Simulation summary

Task: estimate the DFT-r2SCAN result for Sc<sub>4</sub>As<sub>3</sub>S (space group No. 65) (in the Sc<sub>4</sub>As<sub>3</sub>Se lattice).
Answer: D(E) averaged from about 0.2 eV below to about 0.2 eV above E<sub>F</sub> 0.245 states/eV per atom

Q: What does OFR2 give for La<sub>2</sub>SbSe (space group No. 166)?
A: The D(E) averaged from about 0.2 eV below to about 0.2 eV above E<sub>F</sub> is 0.438 states/eV per atom and the avg. Fermi velocity v<sub>F</sub> is 5.557 10⁵ m/s.

Task: estimate the optB86b-vdW result for Zr2PtCuAl4 (space group Amm2).
Answer: D(E) averaged from about 0.2 eV below to about 0.2 eV above E<sub>F</sub> 0.554 states/eV per atom

Task: estimate the HISS result for HfNb<sub>3</sub>C<sub>4</sub> (space group No. 65).
Answer: D(E) averaged from about 0.2 eV below to about 0.2 eV above E<sub>F</sub> 0.252 states/eV per atom, polycrystalline shear modulus in the Voigt-Reuss-Hill approximation 243.0 GPa, Hill Young's modulus E<sub>H</sub> 583.7 GPa, polycrystalline Poisson's ratio ν (Hill average) 0.201, polycrystalline longitudinal elastic wave velocity v<sub>l</sub> 8.350 km s⁻¹ and v<sub>t</sub> (polycrystal) 5.107 km s⁻¹

Q: What does SCAN give for MgZrZn (space group No. 129) (+3.6% (001) biaxial strain)?
A: The D(E) averaged from about 0.2 eV below to about 0.2 eV above E<sub>F</sub> is 0.657 states/eV per atom.

Q: What does r²SCAN+SOC give for YZrSnC (space group No. 164)?
A: The D(E) averaged from about 0.2 eV below to about 0.2 eV above E<sub>F</sub> is 0.375 states/eV per atom.

Q: What does r²SCAN+SOC give for MgZr<sub>3</sub>Pt<sub>2</sub>AuAl<sub>2</sub> (space group No. 38)?
A: The D(E) averaged from about 0.2 eV below to about 0.2 eV above E<sub>F</sub> is 0.344 states/eV per atom.

Q: What does rVV10 give for ZrTe<sub>2</sub>S (space group No. 11) (in the TiTe<sub>2</sub>S lattice)?
A: The D(E) averaged from about 0.2 eV below to about 0.2 eV above E<sub>F</sub> is 0.222 states/eV per atom.

Task: estimate the DFT (LDA) result for TiB<sub>3</sub>N<sub>4</sub> (space group No. 6).
Answer: D(E) averaged from about 0.2 eV below to about 0.2 eV above E<sub>F</sub> 0.201 states/eV per atom

Task: estimate the DFT (LDA) result for TiNiSi2 (space group P4/nmm).
Answer: D(E) averaged from about 0.2 eV below to about 0.2 eV above E<sub>F</sub> 0.721 states/eV per atom

Task: estimate the MN12-SX result for WNiCuAl (space group F-43m).
Answer: D(E) averaged from about 0.2 eV below to about 0.2 eV above E<sub>F</sub> 0.606 states/eV per atom and avg. Fermi velocity v<sub>F</sub> 4.791 10⁵ m/s

Q: What does MS0 give for InGa<sub>2</sub>AsSb<sub>2</sub> (space group No. 156)?
A: The D(E) averaged from about 0.2 eV below to about 0.2 eV above E<sub>F</sub> is 0.066 states/eV per atom.